DFT results

Q: What does DFT (PBE) give for an O-for-N substitution (O_N) in Cu2NF (P-4m2) (1/8 substitution) (remark: doubtful: it includes the strain energy of another functional's geometry)?
A: The energy of substitution is -2.1 eV.

Task: estimate the DFT (PBE) result for a Si-for-P substitution (Si_P) (next to 2 Cd and 2 Ta) in Cd2GaTaP4 (Pmm2) (1/16 substitution) (remark: doubtful: it includes the strain energy of another functional's geometry).
Answer: energy of substitution 2.1 eV

Q: What does PET-OMat-S (machine-learned potential) give for a Zn-for-Ga substitution (Zn_Ga) in Ag2Ga2TeSe3 (Fmm2) (1/8 substitution)?
A: The energy of substitution is 0.0 eV.

Task: estimate the r²SCAN+D3(BJ) result for a P-for-Se substitution (P_Se) (site 2 of 7) in ordered WS0.25Se1.75 (Pm) (1/14 substitution).
Answer: energy of substitution 1.3 eV

Q: What does PBE+D3(BJ) give for a P-for-Se substitution (P_Se) (site 3 of 7) in ordered MoS0.25Se1.75 (P3m1) (1/21 substitution)?
A: The energy of substitution is 1.2 eV.

Q: What does DFT (r2SCAN) give for an O-for-N substitution (O_N) (site 4 of 6) in In4GaAlN6 (P3m1) (1/18 substitution) (remark: doubtful: it includes the strain energy of another functional's geometry)?
A: The energy of substitution is -2.2 eV.

Q: What does SevenNet-0 (machine-learned potential) give for a B-for-C substitution (B_C) in Zr2CN (R-3m) (1/7 substitution)?
A: The energy of substitution is 0.7 eV.

Q: What does DFT (PBEsol) give for a N-for-C substitution (N_C) in ordered Hf0.5Zr0.5C (R-3m) (1/14 substitution)?
A: The energy of substitution is -2.4 eV.

Q: What does PBE+D4 give for a Se-for-As substitution (Se_As) in Mg2AsH (P4/mmm) (1/8 substitution)?
A: The energy of substitution is -0.8 eV.

Task: estimate the PET-OMat-S (machine-learned potential) result for a Hg-for-Al substitution (Hg_Al) (site 1 of 2) in GaAl2Sb3 (P3m1) (1/8 substitution).
Answer: energy of substitution 0.8 eV

Task: estimate the DFT (LDA) result for an As-for-Si substitution (As_Si) (site 2 of 5) in Ge9Si5 (Cm) (1/15 substitution) (remark: doubtful: it includes the strain energy of another functional's geometry).
Answer: energy of substitution 0.6 eV

Q: What does MACE-MPA-0 (machine-learned potential) give for Si substituting for As in CsFe2As2 (I4/mmm) (1 in 10)?
A: The energy of substitution is 0.7 eV.

Task: estimate the DFT (LDA) result for P substituting for As (site 1 of 2) in Cu8SbAs3 (Amm2) (1 in 6) (remark: doubtful: it includes the strain energy of another functional's geometry).
Answer: energy of substitution 0.0 eV

Task: estimate the PBE+D3(BJ) result for Ta substituting for Mo in NbMoS4 (P-6m2) (1 in 4).
Answer: energy of substitution -0.6 eV

Q: What does r²SCAN+rVV10 give for a Bi-for-Se substitution (Bi_Se) (site 3 of 4) in TaNbW2Se8 (Pmm2) (1/16 substitution) (remark: doubtful: it includes the strain energy of another functional's geometry)?
A: The energy of substitution is 2.0 eV.

Task: estimate the DFT (PBE) result for a Hf-for-Zr substitution (Hf_Zr) in Zr2CSe (R-3m) (1/14 substitution).
Answer: energy of substitution 0.0 eV

Task: estimate the DFT (PBEsol) result for Ni substituting for Si in 3R-CaSi2 (R-3m) (under -1.2% of biaxial strain in the (0001) plane, 1 in 32).
Answer: energy of substitution 1.1 eV

Q: What does vdW-DF-C09 give for a Cs-for-Ba substitution (Cs_Ba) in cubic double perovskite Ba2NaOsO6 (1/8 substitution) (remark: doubtful: it includes the strain energy of another functional's geometry)?
A: The energy of substitution is 3.1 eV.

Q: What does MACE-MPA-0 (machine-learned potential) give for a Pt-for-Ni substitution (Pt_Ni) (next to 4 Ga and 8 Ni) in Ni6GaSi (P4/mmm) (1/24 substitution)?
A: The energy of substitution is -0.3 eV.

Task: estimate the SCAN result for a S-for-N substitution (S_N) in titanium nitride (1/16 substitution) (remark: doubtful: it includes the strain energy of another functional's geometry).
Answer: energy of substitution 3.2 eV

Task: estimate the MACE-MPA-0 (machine-learned potential) result for P substituting for S (next to 3 Cd and 1 Mn) in Cd2MnS3 (P3m1) (1 in 12) (remark: not the ground state).
Answer: energy of substitution 1.6 eV

Task: estimate the DFT (PBE) result for a Co-for-Si substitution (Co_Si) (next to 1 Ge and 3 Si) in ordered Si0.5Ge0.5 (P-1) (1/16 substitution) (remark: doubtful: it includes the strain energy of another functional's geometry).
Answer: energy of substitution 1.3 eV

Task: estimate the MACE-MPA-0 (machine-learned potential) result for an O-for-N substitution (O_N) (site 1 of 3) in ordered Hf0.4Ti0.6N (C2/m) (1/15 substitution).
Answer: energy of substitution -1.7 eV

Q: What does DFT (r2SCAN) give for a Ge-for-B substitution (Ge_B) in Al3BN4 (Cmc21) (1/8 substitution)?
A: The energy of substitution is 3.5 eV.